DFT results

crystal & space group & method & spin splitting of the valence band [meV] & α (VB spin splitting) [eV Å] & energy separation of the spin-split conduction bands [meV] & linear spin-splitting coefficient of the conduction band [eV Å] \\
\hline
LiTi2N3 & Immm & r²SCAN+SOC & 0.00 & 0.00 & 0.00 & 0.00 \\
Rb8Sb2Se & Immm & r²SCAN+SOC & 0.00 & 0.00 & 0.00 & 0.00 \\
Cs$_{4}$V$_{2}$O$_{7}$ & C2/m & r²SCAN+SOC & 0.00 & 0.00 & 0.00 & 0.00 \\
RbIrTe$_{2}$ & R$\bar{3}$m & r²SCAN+SOC & 0.00 & 0.00 & 0.00 & 0.00 \\